{"formula": "α-Al2O3", "sg": "R-3c", "case": "interstitial Ru, charge +1, spin 1/2, about Ci symmetry, nucleus: Al with 6 O at 1.82 to 1.99 Å, 3.73 Å from the atom with the most spin, mean of 2 alike", "xc": "PBEsol on HSE06 geometries", "remark": "the isotropic part lacks core polarization", "²⁷Al isotropic hyperfine coupling constant [MHz]": 15.2, "²⁷Al dipolar hyperfine coupling b (A∥ = a_iso + 2b) [MHz]": 1.21}
{"formula": "wurtzite GaN", "sg": "P63mc", "case": "As on N's site next to interstitial H, charge 0, spin 1/2, about Cs symmetry, nucleus: N with 4 Ga at 1.93 to 1.95 Å, 4.75 Å from the atom with the most spin, mean of 2 alike", "xc": "DD-PBE0 on HSE06 geometries", "remark": "this charge is never the stable one", "isotropic part of the nitrogen-14 hyperfine tensor [MHz]": 5.65, "¹⁴N anisotropic hyperfine constant b (A∥ = a + 2b) [MHz]": 0.41, "quadrupolar coupling constant CQ for nitrogen-14 [MHz]": -0.38, "net spin within the atom's Voronoi cell [electrons]": 0.009}
{"formula": "amorphous Ta2O5 with 4.7 OH per nm²", "case": "reaction O-H* + O-AlMe(OiPr)* → (O)2Al(OiPr)* + CH4 (later ligand exchange; following O-H* + AlMe2(OiPr) → O-AlMe(OiPr)* + CH4; the grafted Al is bonded to one O and one OH of the surface), 1.27 nm² cell", "xc": "r²SCAN+rVV10", "remark": "may be largely strain; one patch of a glass that a learned potential made", "ZPE correction to the reaction energy, with separated products as the final state [eV]": -0.03}
{"formula": "an O vacancy near the interface of Al2O3 on Ge(001)", "case": "0.4 Å into the amorphous Al2O3 from interface 1, the upper (001) face of Ge against Al2O3, total charge +2, reaction: H in the O vacancy + H on a nearby anion → the vacancy + H2", "xc": "r²SCAN", "remark": "one path at one site in one model; only H's modes are counted; not checked against measurements", "zero-point vibrational energy (ZPVE) correction to the forward barrier height, with H [eV]": -0.109, "ZPE correction to the forward barrier (D) [eV]": -0.077, "ZPE(transition state) − ZPE(final state) for hydrogen [eV]": -0.046, "ZPE correction to the reverse activation energy (D) [eV]": -0.033, "reaction-energy shift from zero-point motion for ¹H [eV]": -0.063, "ZPE correction to ΔE_rxn with D in place of H [eV]": -0.044}
{"formula": "baddeleyite-type hafnium oxide", "case": "fluorine-for-oxygen substitution next to a tin-for-hafnium substitution, charge 0, spin 1/2, on the O site with 3 Hf at a mean 2.08 Å, about C1 symmetry, nucleus: F with 2 Hf at 2.08 to 2.21 Å and 1 Sn at 2.34 Å, part of the defect, 2.34 Å from the atom with the most spin", "xc": "r²SCAN on HSE06 geometries", "remark": "this charge is never the stable one", "net spin within the atom's Voronoi cell [electrons]": 0.055}
{"formula": "MFM capacitor at V = 0 (film: Pca21 HfO2 (001), both electrodes: W (110))", "case": "8 cation planes thick, bcc W strained to fit the film, abrupt single-domain model, polarization counted from cubic fluorite, with 1/2 O added for each outermost cation at its top interface", "xc": "r²SCAN+rVV10", "remark": "not checked against measurements; such voltages were far off in lab checks, mostly with the wrong sign", "built-in voltage Vbi (top minus bottom electron barrier, D = 0) [V]": 0.00}
{"formula": "silylated SiO2 (α-cristobalite, (101) face) with 2.4 –OSi(CH₃)₃ and 2.4 residual OH per nm²", "case": "N atom (in a molecule with no bond to the surface; bonded to C and Mo; one of 2 alike) of intact adsorbed Mo(NtBu)2(NMe2)2, coverage = 0.61/nm2", "xc": "r²SCAN ΔSCF on r²SCAN+rVV10 geometries", "remark": "its lab check passed, but had no case like this; one of several forms of this termination", "binding energy Eb of the nitrogen 1s level with respect to the vacuum level of the surface without adsorbates (calibrated to one measured line) [eV]": 401.31}
{"formula": "reaction Ir(CH2CHCHCH2)(Cp)* + O* → Ir(CH2CHCCH2)(Cp)* + OH* on Ir(211) precovered with 7.7 O per nm²", "case": "1.82 nm² surface supercell", "xc": "rev-vdW-DF2", "remark": "this method missed its lab check on clean surfaces' barriers", "ETS − EIS, with the reactants adsorbed separately as the initial state [eV]": 1.23}
{"formula": "amorphous Ga-Zn oxide (Ga:Zn = 2:1)", "case": "Ga atom (with a share of the trapped electrons; neighbours O at 1.88, 1.98 and 2.03 Å; nearest metal Ga at 2.43 Å; 1.42 Å from the defect) at an O vacancy (charge 0; the missing O was bonded to 2 Ga and 1 Zn; nearest metals Ga at 1.4 Å, Ga at 1.7 Å, Zn at 2.3 Å, Ga at 3.1 Å and Ga at 3.1 Å)", "xc": "r²SCAN", "remark": "such values missed their lab check; a learned potential made the glass", "gallium-71 quadrupolar coupling C_Q [MHz]": -32.0, "electric field gradient asymmetry parameter": 0.63}
{"formula": "hydroxylated β-Ga2O3(010), with 5.8 terminal OH and 5.8 bridging OH per nm²", "case": "reaction O-H* + O-Sn(NMe2)3* → (O)2Sn(NMe2)2* + HNMe2 (later ligand exchange; following O-H* + Sn(NMe2)4 → O-Sn(NMe2)3* + HNMe2; the grafted Sn is bonded to one O and one OH of the surface), 1.37 nm² cell", "xc": "RPBE//r²SCAN+rVV10", "remark": "r2SCAN+rVV10 missed its lab check on barriers; a higher saddle may lie on the way; the path ends above the lowest product, and the step's own rise may be far lower", "max(Ej − Ei) over all states i and later states j of the reaction path, including the desorbed state [eV]": 0.35}
{"formula": "zero-bias (short-circuit) wurtzite GaN(0001) capacitor with two SrO-terminated SrNbO3(001) contacts", "case": "8-cation-plane slab, perovskite SrNbO3 (cubic phase) strained in plane to fit the ferroelectric, abrupt interfaces, no domain walls", "xc": "PBEsol with a finer k-mesh on r²SCAN+rVV10 geometries", "remark": "the same calculation in r2SCAN+rVV10 missed its lab check; an electrode reconstructed; carriers spilled into the film in r2SCAN+rVV10, so barriers and fields reflect a pinned band edge, not the interface; includes any change in the interface's bonding", "electron barrier change ΔΦn upon polarization switching (away from the electrode minus toward it) [eV]": 2.55}
{"formula": "GeSe glass", "case": "reaction Ge-Ge + HF → Ge-F + H-Ge of one molecule with one Ge-Ge bond, at one 2.5 Å bond picked for a low product, with the attacked Ge bonded to 3 Se and 1 Ge, and the leaving Ge to 4 Ge at angles of 82°, 107° and 112° to the bond", "xc": "r²SCAN on r²SCAN+rVV10 geometries", "remark": "not checked against measurements; a learned potential made the glass", "relative energy ΔE of the reactant complex (free gas + empty glass = 0) [eV]": 0.20}
{"formula": "non-crystalline Ga-Zn oxide of metal composition Ga:Zn = 5:1", "case": "O atom (bonded to 2 Ga and 1 Zn; 3.97 Å from the defect) at an O vacancy (charge +2; the missing O was bonded to 2 Ga and 2 Zn; nearest metals Ga at 2.2 Å, Ga at 2.4 Å, Zn at 2.5 Å, Zn at 2.8 Å and Ga at 3.4 Å)", "xc": "HSE06 on r²SCAN geometries", "remark": "such values missed their lab check; a learned potential made the glass", "¹⁷O quadrupole coupling constant (C_Q) [MHz]": 5.31}
{"formula": "wurtzite (B4) ZnO with a bare (10-10) surface", "case": "surface O atom (bonded to 2 Zn, and to W of the adsorbate; level with the adsorbate-free surface's top heavy atom) beside the adsorbed product of the step WF5* → WF4* + F* (earlier: WF6 dissociates at its bond to F), coverage = 0.75/nm2", "xc": "PBEsol ΔSCF on r²SCAN+rVV10 geometries", "remark": "its lab check passed, but had no case like this; the product may have lower forms; less sure, as electrons probably drifted into a level that the hole pulls down", "binding energy Eb of the oxygen 1s level with respect to the vacuum level of the surface without adsorbates (calibrated to one measured line) [eV]": 536.54, "XPS chemical shift of O 1s from the substrate component [eV]": 0.92}
{"formula": "interstitial O in amorphous In2O3", "case": "at a site where it rests at charge 0 as a peroxide ion, with O bonded to In at 2.16 Å, In at 2.22 Å, and O bonded to In at 2.11 Å, In at 2.33 Å, In at 2.53 Å", "xc": "r²SCAN", "remark": "a learned potential made the glass; not checked against measurements, and a related check on crystals missed; the RPA puts such levels lower in energy; one site in one model", "(0/2−) CTL below the CBM [eV]": 0.60}
{"formula": "substitutional N on an O site near the amorphous Al2O3/amorphous InGaZn4O7 interface", "case": "mixed Al/Ga/Zn coordination (1/2/1), 1.0 Å inside a-InGaZn4O7 from interface 1", "xc": "r²SCAN", "remark": "one site in one model; includes a wider rearrangement of the stack; not converged with the cell's size; the same calculation in HSE06 missed its lab check", "disproportionation energy U_eff for 2 D^q → D^(q+1) + D^(q−1), q = +3 [eV]": 0.62}
{"formula": "Ta-site Al at the (11-22) twin boundary in TaN (WC structure type)", "case": "1 solute atom per 0.84 nm²", "xc": "PBEsol", "remark": "not checked against measurements; the solute relaxes over 1 Å off that site", "segregation energy at the most stable site, relative to a substitutional site in bulk TaN (negative = favorable segregation) [eV]": -1.34}
{"formula": "NbP", "sg": "I41md", "case": "free-standing 0.66 nm thick (112) film, 6 atomic layers, unlike faces with the top one Nb-terminated, with 3.4 Cl atoms/nm² adsorbed in an ordered layer on the top face, 300 K, current along [1-10]", "xc": "PBEsol + non-self-consistent spin-orbit coupling on rescaled r²SCAN geometries", "remark": "not checked against measurements; functionals differ widely on its moments", "conductance per unit width in the ballistic limit (Fermi energy shifted by -0.2 eV) [G₀/nm]": 1.43, "conductance per unit width in the ballistic limit (Fermi energy shifted by -0.1 eV) [G₀/nm]": 1.97, "conductance per unit width in the ballistic limit (Fermi energy shifted by +0.1 eV) [G₀/nm]": 3.80, "conductance per unit width in the ballistic limit (Fermi energy shifted by +0.2 eV) [G₀/nm]": 3.20}
{"formula": "gas-phase reaction Sn(CH3)4 + HCOOH → Sn(HCOO)(CH3)3 + CH4", "xc": "transition-state theory with Eckart tunneling on CCSD(T)//ωB97X-D3(BJ)", "remark": "the same calculation in ωB97M-V missed its lab check on rates; its basis overbinds saddles with such heavy atoms, so the barrier is probably too low", "log10 k_HPL at 100 °C (k in cm³/molecule/s)": -29.1, "log10 k_HPL at 200 °C (k in cm³/molecule/s)": -26.0, "log10 k_HPL at 300 °C (k in cm³/molecule/s)": -23.9, "log10 k_HPL at 400 °C (k in cm³/molecule/s)": -22.4}
{"formula": "ordered In0.25Al0.75As", "sg": "P-43m", "case": "lithium-for-indium substitution, alloy with an ordered atomic arrangement", "xc": "DD-RSH-CAM", "remark": "not converged with the cell's size; may be too deep", "zero-phonon line energy E_ZPL for capture of an electron by the defect with charge -1 [eV]": 1.62, "E_rel (e⁻ capture at q = -1) [eV]": 0.35, "average vibrational quantum for electron capture by a centre of charge -1 [meV]": 33, "lower bound on the HR factor for electron capture at charge -1": 10.6, "classical activation energy for non-radiative electron capture by a centre of charge -1 [eV]": 1.17, "Eem (radiative e⁻ capture, initial charge -1) [eV]": 1.27}
{"formula": "cleavage of the Si–N bond in the oxynitride cluster model Si(OSiH3)(NH2)2–NHSiH3 of silicon oxynitride by F⁻ and NH4⁺ in water", "case": "3 additional explicit water molecules, 1 M preassociated etchant, associative pathway", "xc": "r²SCAN-D4/SMD//B3LYP-D4", "remark": "this method missed its lab check; the change with temperature is unreliable; probably overstates the barrier, as another protonated group would leave first; ωB97M-V's Si-N barriers are far below those from measured etch rates", "log10 k (Eyring, per bond, k in s⁻¹, 80 °C, 1 M preassociated etchant)": 5.1}
{"formula": "aqueous [Cu(C10H8N2)(H2O)4]²⁺", "case": "octahedral, doublet, ligand bound by 2 ring N; ligand, in any protonation state: 2,2′-bipyridine", "xc": "ωB97M-V/SMD//B3LYP-D4 with no outer waters", "HOMO energy [eV]": -9.382, "lowest virtual orbital energy εL (possibly a diffuse state) [eV]": -0.699, "solvation free energy (continuum model) [kJ mol⁻¹]": -730.8, "electric dipole moment μ (centre-of-mass origin) [D]": 5.29}
{"formula": "AlN(10-10) (clean surface)", "case": "Cl atom (in Cl4Si2; bonded to Si; one of 2 alike) of reacted Si2Cl6 (split into Cl4Si2 (on Al and N) and 2 × Cl (on Al)), coverage = 1.08/nm2", "xc": "HSE06 ΔSCF on r²SCAN+rVV10 geometries", "remark": "its lab check passed, but had no case like this; other products may be lower", "binding energy Eb of the chlorine 2p3/2 level with respect to the vacuum level of the surface without adsorbates (calibrated to one measured line) [eV]": 204.98}
{"formula": "bare rhodium (111) substrate", "case": "band of the rock of CH3 bonded to In (the highest in wavenumber of 3 such; one mode per cell) at the reacting site after the step InMe3 → InMe2* + Me*, 1.0 nm² supercell", "xc": "rev-vdW-DF2", "remark": "such values missed their lab check in r2SCAN+rVV10; the product may have lower forms", "band position (harmonic approximation) [1/cm]": 697}